Calculated properties

Hf2Pt2Se3S5, two-dimensional structure by PBEsol => energy of mixing from HfPtSe4 and HfPtS4 as such sheets -19.70 meV/atom
Hf2Pt2Se7S, two-dimensional structure by PBEsol => energy of mixing from HfPtSe4 and HfPtS4 as such sheets 4.792 meV/atom